Simulation summary

r²SCAN predicts that hexagonal InZr4GeC2 in P-6m2, hexagonal has a bare plasma frequency ωpl of 3.80 eV, a Fermi-surface rms average of vF of 5.34 ×10⁵ m/s, a λ × ρ0 of 18.9 ×10⁻¹⁶ Ω m², a lowest Drude plasma frequency of 2.70 eV, a largest principal plasma frequency of 4.25 eV and a resistivity × MFP along the best axis of 15.9 ×10⁻¹⁶ Ω m².
r²SCAN+U gives triclinic Mn5FeP6O24 in P1, triclinic a bulk modulus B0 of 141 GPa.
r²SCAN gives tetragonal Fe5Nb2GeB2 in P4/mbm, tetragonal a logarithmic derivative of the magnetic moment with respect to volume of 4.87 and a bulk modulus B of 195 GPa.
r²SCAN gives tetragonal PdNi3Y2Ge4 in P-4m2, tetragonal a width of the hyperbolic region of 0.00 eV and a mean imaginary part of the interband dielectric function from 800 to 2500 nm of 28.
r²SCAN+U gives monoclinic PbMo3O14P2 in P2_1/m, monoclinic an electron occupation of the 3p subshell per phosphorus atom of 1.0, a DOS-weighted average of E − E_VBM over occupied P 3p states of -6.71 eV, an electron occupation of the 2p subshell per oxygen atom of 4.9 and a DOS-weighted average of E − E_VBM over occupied O 2p states of -4.10 eV.
r²SCAN+rVV10 predicts that rhombohedral PuAg2NaBr6 in R-3, rhombohedral has an atomic volume of 29.2 Å³/atom.
r²SCAN+U gives Tl2CuNiF6 in P4/mmm a conduction-band effective mass parallel to the ab plane of 3.3 m_0 and an effective electron mass in the c direction of 19 m_0.
r²SCAN predicts that Nb2Ni3Ga in Fmmm has a Nb 4d partial density of states at the Fermi level per eV per Nb atom of 0.67, a Ni 3d partial density of states at the Fermi level per eV per Ni atom of 0.51, a Ga 4s partial density of states at the Fermi level per eV per Ga atom of 0.033 and a Ga 4p partial density of states at the Fermi level per eV per Ga atom of 0.18.
r²SCAN+rVV10 gives monoclinic ZrY2Cs3Te6 in C2/m, monoclinic an atomic volume of 37.7 Å³/atom.
r²SCAN gives hexagonal GaAg2Sr in P6_3/mmc, hexagonal a CIELAB lightness of 78, an a* (CIELAB colour) of 4, a CIELAB yellow-blue coordinate b* of -3 and a chroma (C*ab) of 5.
r²SCAN gives trigonal Al2Pt2MgSc in P-3m1, trigonal an average QTAIM charge of Sc of 1.62 e, an average QTAIM charge of Mg of 1.61 e, an average QTAIM charge of Pt of -3.24 e and an average QTAIM charge of Al of 1.62 e.
r²SCAN gives Ba2Pd6InSn in C2/m an electron occupation of the 5p subshell per indium atom of 2.2, a barycentre of the filled part of the In 5p band referenced to the Fermi energy of -2.49 eV, an electron occupation of the 5s subshell per tin atom of 1.4, a barycentre of the filled part of the Sn 5s band referenced to the Fermi energy of -8.00 eV, an electron occupation of the 5p subshell per tin atom of 2.9 and a barycentre of the filled part of the Sn 5p band referenced to the Fermi energy of -2.95 eV.